* interstitial H near the HfO2/In-terminated InAs(001) interface, 2.1 Å into the InAs from interface 1, the upper cation-terminated (001) face of InAs against HfO2, bonded to 1 As at charge +1, bonded to 1 In at charge -1: hybrid DFT (HSE06) (remark: one site in one model; this method missed its lab check) isotropic hyperfine coupling constant A_iso of the 115In nucleus with the most spin density, charge state 0 4021.4 MHz
* interstitial H near the Al2O3/In-terminated InAs(001) interface, 7.1 Å into the InAs from interface 1, the upper cation-terminated (001) face of InAs against Al2O3, bonded to 1 As at charge +1, bonded to 1 In at charge -1: hybrid DFT (HSE06) (remark: one site in one model; this method missed its lab check) isotropic hyperfine coupling constant A_iso of the 115In nucleus with the most spin density, charge state 0 3389.2 MHz
* interstitial H near the interface of HfO2 on In-terminated InP(001), 4.5 Å into the InP from interface 2, the lower cation-terminated (001) face of InP against HfO2, bonded to 1 H at charge +1, bonded to 1 In at charge -1: hybrid DFT (HSE06) (remark: one site in one model; this method missed its lab check) isotropic hyperfine coupling constant A_iso of the 115In nucleus with the most spin density, charge state 0 4385.9 MHz
* an As vacancy with added H near the interface of Al2O3 on cation-terminated In0.5Ga0.5As(001), 2.0 Å into the In0.5Ga0.5As from interface 1, the upper cation-terminated (001) face of In0.5Ga0.5As against Al2O3: hybrid DFT (HSE06) (remark: one site in one model; the passivant doesn't stay bonded at the defect; its depth differs with its charge; this method missed its lab check) isotropic hyperfine coupling constant A_iso of the 115In nucleus with the most spin density, charge state +1 1497.6 MHz